{"compound": "Sr2AuCu", "space_group": "R3m", "method": "GGA-PBEsol", "phonon-limited resistivity at 300 K [μΩ cm]": 14.0}